DFT results

[DFT (PBEsol)] AuK3O2Rb2Te [Pmm2]: lowest optical phonon at the zone centre (negative if imaginary) = 49.60 cm⁻¹, mean electronic relative permittivity = 3.449, long-wavelength refractive index (mean over directions) = 1.857
[SevenNet-l3i5 (machine-learned potential)] In3Ir2Ta3 [P-62m] (remark: doubtful: it relaxed to a cell whose proportions differ from the given one's by over 8%): lowest optical phonon at the zone centre (negative if imaginary) = -55.07 cm⁻¹
[HSE06 hybrid DFT] In2RuZr6 [P-62m]: lowest optical phonon at the zone centre (negative if imaginary) = 69.44 cm⁻¹
[HSE06 hybrid DFT] AlB3N3P [R3m]: lowest optical phonon at the zone centre (negative if imaginary) = 154.0 cm⁻¹
[r2SCAN meta-GGA] Sn5Pb4Si [R3m]: lowest optical phonon at the zone centre (negative if imaginary) = 15.09 cm⁻¹
[HSE06 hybrid DFT] N2ScV [R-3m]: lowest optical phonon at the zone centre (negative if imaginary) = 213.1 cm⁻¹
[r2SCAN meta-GGA] K3TaS4 [I-43m]: lowest optical phonon at the zone centre (negative if imaginary) = 51.38 cm⁻¹, mean electronic relative permittivity = 3.554, long-wavelength refractive index (mean over directions) = 1.885, birefringence (extraordinary less ordinary index) = 0.000
[EAM (force field)] CoAu3 [P4/mmm] (remark: not the ground state): lowest optical phonon at the zone centre (negative if imaginary) = 65.23 cm⁻¹